Formula  Symmetry  Case  Functional  Remark  Result
Al$_2$O$_3$ (amorphous) contacted on both sides by TiN(001)  -  Ti atom (bonded to 5 N at 2.03 to 2.14 Å and 1 O at 2.21 Å; bonded to the added O; 4.2 Å into the electrode from the electrode's outer plane) at O on N's site (4.2 Å into the electrode from the electrode's outer plane) in a stack  PBEsol ΔSCF on r2SCAN geometries  atoms' shifts narrowly missed their lab check; one small model of the interface; the stack has a lower, rebuilt form  Ti 2p3/2 XPS peak position in binding energy (E$_F$ = 0, calibrated to one measured peak) 455.53 eV; shift in the titanium 2p binding energy from its average in the interior of the electrode in the structure without the defect -0.07 eV; titanium 2p chemical shift excluding final-state screening, referred to the average photoemission line inside the electrode when the defect is not present 0.02 eV; ΔE$_B$(Ti 2p), final-state component, with zero at the mean line inside the electrode of the defect-free stack -0.09 eV
dissociation of adsorbed AlH into adsorbed Al and H on the Al-terminated NiAl(100) surface  -  -  harmonic transition-state theory on r2SCAN+rVV10//rev-vdW-DF2  the same calculation in rev-vdW-DF2 missed its lab check on barriers  log10 k$_f$(200 °C) in s⁻¹ 8.2; log10 k$_f$(300 °C) in s⁻¹ 9.1; log10 k$_f$(400 °C) in s⁻¹ 9.7; log10 of the reverse rate constant in s⁻¹ at 300 °C, per site at unit coverages 6.3
4H-SiC  P6$_3$mc, no. 186  nearest-neighbor F$_{\mathrm{i}}$–Mg$_{\mathrm{Si}}$ pair, hexagonal Si site, spin moment 1 μB in charge state -2 and 0 μB in charge state -3  HSE06 + one-dimensional multiphonon theory  one charge is never the lowest (negative U); the pair isn't bound at some charges; such values missed their lab check badly, and real capture can be far faster  direct multiphonon-emission cross section for conduction-band electron capture at room temperature, q = -2 1.5e-20 cm²; direct multiphonon-emission cross section for conduction-band electron capture at 150 K, q = -2 1.1e-21 cm²; direct multiphonon-emission cross section for conduction-band electron capture at 450 K, q = -2 5e-20 cm²; nonradiative electron capture coefficient at room temperature, direct multiphonon emission, for a center initially in charge state -2 2.9e-13 cm³/s; E$_a$ of the electron capture cross section around 300 K, defect initially in charge state -2 0.09 eV
amorphous Ga-Zn oxide (Ga:Zn = 1:1)  -  Zn atom (bonded to 4 O; 3.85 Å from the defect) at an O vacancy holding two H (charge +2; as one H on metal and a hydroxyl; the missing O was bonded to 2 Ga and 1 Zn; nearest metals Ga at 1.8 Å, Zn at 2.2 Å, Ga at 2.9 Å, Zn at 3.1 Å and Ga at 3.2 Å)  DFT (r2SCAN)  not checked against measurements; a learned potential made the glass; without the cell's charged background, about 0.2 eV higher per unit of positive charge; with the core hole its sign may differ  initial-state Zn 1s core-level binding energy shift relative to the Zn average in the defect-free film 0.39 eV; Zn 1s BE shift (initial state only, same atom, defective minus pristine) 0.57 eV